- the reaction IrCl(CO)* → Ir(CO)* + Cl* on Ir(111): rev-vdW-DF2 r(Ir···Cl) of the scissile bond in the transition structure 3.11 angstrom, transition-state imaginary-mode wavenumber with immobile slab atoms, sign dropped 36 cm^-1, net Bader charge of the adsorbate at the transition state -0.31 e, ZPE difference between transition state and initial state -0.01 eV